First-principles data

At the DFT (PBEsol) level, ruthenium atoms randomly occupying molybdenum lattice sites in molybdenum (Mo) (space group Im-3m) (c = 12.0/100 per lattice site) shows a root-mean-square displacement of the atoms from their lattice sites of 0.06 Å and a largest principal strain against the perfect crystal at equal volume (in any cell, uncertain by up to 2 points) of 0.2 %.

At the DFT (PBEsol) level, a random distribution of interstitial carbon in titanium trialuminide (Al3Ti) (space group I4/mmm) (D0₂₂-type, defect-to-lattice-site ratio 6.2:100) shows a root-mean-square displacement of the atoms from their lattice sites of 0.07 Å, a largest principal strain against the perfect crystal at equal volume (in any cell, uncertain by up to 2 points) of 1.5 %, a mean number of Al neighbors of an interstitial of 4 and a mean number of Ti neighbors of an interstitial of 2.

According to DFT (PBEsol), sulfur atoms randomly occupying silicon lattice sites in nickel monosilicide (NiSi) (space group Pnma) (c = 12.0/100 per lattice site, or 24% relative to Si sites only) has a root-mean-square displacement of the atoms from their lattice sites of 0.12 Å and a largest principal strain against the perfect crystal at equal volume (in any cell, uncertain by up to 2 points) of 2.7 %.

At the DFT (PBEsol) level, copper atoms randomly occupying tantalum lattice sites in elemental tantalum (Ta) (space group Im-3m) (c = 3.0/100 per lattice site) shows a root-mean-square displacement of the atoms from their lattice sites of 0.02 Å and a largest principal strain against the perfect crystal at equal volume (in any cell, uncertain by up to 2 points) of 0.2 %.

At the DFT (PBEsol) level, randomly placed Si vacancies in Ni2Si (space group Pnma) (12.0 per 100 lattice sites, or 36% of the Si sites, begun with parallel moments) (remark: the lattice partly rebuilt itself on relaxing; not fully relaxed) shows a root-mean-square displacement of the atoms from their lattice sites of 0.38 Å and a largest principal strain against the perfect crystal at equal volume (in any cell, uncertain by up to 2 points) of 2.9 %.

According to DFT (PBEsol), iridium atoms randomly occupying cobalt lattice sites in cobalt disilicide (CoSi2) (space group Fm-3m) (c = 2.9/100 per lattice site, or 9% relative to Co sites only) has a root-mean-square displacement of the atoms from their lattice sites of 0.07 Å and a largest principal strain against the perfect crystal at equal volume (in any cell, uncertain by up to 2 points) of 0.4 %.

According to DFT (PBEsol), chlorine atoms randomly occupying silicon lattice sites in titanium disilicide (TiSi2) (space group Fddd) (c = 2.9/100 per lattice site, or 4% relative to Si sites only) has a root-mean-square displacement of the atoms from their lattice sites of 0.07 Å and a largest principal strain against the perfect crystal at equal volume (in any cell, uncertain by up to 2 points) of 0.2 %.